| formula | space group | system | theory | remark | net spin moment of the cell [μB] |
|---|---|---|---|---|---|
| CeAsS | #129 | Se substitutional on S (Se_S), with 25% selenium | PBE | doubtful | 2.572 |